compound	case	theory	remark	ΔE_seg^s, bulk Mo substitutional site → Mo fracture surface (negative if segregation is favored) [eV]
Co segregated to the coincidence interface between Mo(110) and Ru(0001)	1 solute per 1.05 nm², 15:16 surface unit cell match, twist angle 24.7°, Ru strain 3% and 0.9%	DFT (r2SCAN)	not checked against measurements; an idealized interface, with no sites tried inside the Ru	-0.46